Computed values

crystal & case & method & remark & result \\
\hline
RuO$_{3}$(OH)* fragmentation step giving RuO$_{3}$* + OH* on an Ru(10$\bar{1}$1) slab & - & RPBE//rev-vdW-DF2 & this method puts whole depositions too far uphill; a bond is so stretched that an adsorbate may be little more than its pieces & surface reaction energy ΔE, each adsorbate in its own cell 0.04 eV \\
CH$_{2}$CNHC/CoSi(100) with mixed Co/Si termination & - & rev-vdW-DF2 & this method missed its lab check & formation energy (gas-phase references: CH$_{4}$, NH$_{3}$, H$_{2}$) 4.23 eV \\
diamond cubic silicon & migration of the Ti interstitial, path: the lowest for long-range travel, charge +1 & DFT (PBEsol) & - & activation barrier for hopping 2.02 eV \\
a-HfO$_{2}$ between two TiN(001) contacts (5.2 extra O/nm²) & Ti atom (bonded to 1 H at 1.78 Å and 6 N at 2.05 to 2.18 Å; bonded to the added H; 2.2 Å into the electrode from the electrode's outer plane) at interstitial H (3.2 Å into the electrode from the electrode's outer plane) in a stack & r²SCAN ΔSCF & atoms' shifts narrowly missed their lab check; one small model of the interface; the stack has a lower, rebuilt form & XPS binding energy of Ti 2p3/2 with respect to the Fermi level, calibrated to a single experimental line 455.14 eV; Ti 2p XPS peak shift on the binding-energy scale, measured from the mean position inside the defect-free electrode 0.08 eV \\
bcc W(100) roughened by 0.75 monolayer of its own atoms on random lattice sites & arithmetic mean, n = 2 samples, simulation cell 161 Å² in area & r2SCAN meta-GGA & not checked against measurements; the bare face reconstructs in this cell & share of surface-reflected electrons that conserve k∥ 0.38; interband reflection fraction for electrons 0.38 \\
intermediate in the gas-phase exchange of ligands between TaCl$_{5}$ and Al(C$_{2}$H$_{5}$)$_{3}$ to give Ta(C$_{2}$H$_{5}$)Cl$_{4}$ and Al(C$_{2}$H$_{5}$)$_{2}$Cl & spin singlet, original and newly formed bonds coexisting & r²SCAN-D4//ωB97X-D3(BJ) & not checked against measurements & ΔH(298 K) relative to separated reactants -77.6 kJ/mol \\
amorphous TiO$_{2}$ surface bearing 4.1 OH groups per nm² & HfCl4 adsorbed on a full inhibitor layer of pyridine (bound by pyridine + H* → C5H6N*; 1.4 per nm²), in-plane cell area 1.46 nm², pressure of the gas 10 Pa & transition-state theory on HSE06-D3(BJ)//r²SCAN+rVV10 & not checked against measurements; one patch of a glass that a learned potential made; the reference layer relaxed to a lower form; with estimated vibrations & log10 of the equilibrium fractional coverage by the intact molecule at 250 °C, ignoring reactions 0.0 \\
In-Zn-O in the amorphous phase (In:Zn at. ratio 1:5) & O atom (bonded to 2 In and 2 Zn; 3.11 Å from the defect) at an O vacancy holding one H (charge -1; as H on metal; the missing O was bonded to 3 In; nearest metals In at 2.1 Å, In at 2.1 Å, In at 2.3 Å, In at 3.5 Å and Zn at 3.5 Å) & r2SCAN meta-GGA & not checked against measurements; a learned potential made the glass; it may ionize in a larger cell; metals trap two of the electrons, and in HSE06 such forms are almost never as stable as charge +1; without the cell's charged background, about 0.2 eV higher per unit of positive charge; with the core hole its sign may differ & initial-state O 1s core-level binding energy shift relative to the O average in the defect-free film 0.10 eV; initial-state ΔBE(O 1s) vs. the same atom without the defect -0.02 eV \\